1. a shorted capacitor of polar (Pca21) Hf0.5Zr0.5O2 (001) between W(110) electrodes, 8 cation planes thick, ordered alloy, bcc W strained to fit the film, abrupt single-domain model, polarization counted from cubic fluorite, with 1 O removed for each outermost cation at its top interface, polarized toward the top interface: RPBE on r2SCAN+rVV10 geometries (remark: not checked against measurements) change in electron barrier height at the top interface relative to the stoichiometric interface -1.28 eV
2. a shorted capacitor of polar (Pca21) Hf0.5Zr0.5O2 (001) between Mo(110) electrodes, 8 cation planes thick, ordered alloy, bcc Mo strained to fit the film, abrupt single-domain model, polarization counted from cubic fluorite, with 1 O added for each outermost cation at its top interface, polarized toward the top interface: RPBE on r2SCAN+rVV10 geometries (remark: not checked against measurements) change in electron barrier height at the top interface relative to the stoichiometric interface 0.14 eV